* monoclinic hafnium dioxide, vanadium-on-hafnium substitution, total magnetic moment 0 μB for q = +1 and 1 μB for q = 0: r²SCAN (remark: from an extrapolated curve; such barriers missed their lab check, and real ones can be far lower) classical activation energy for electron capture at charge +1, from the CC diagram 1.27 eV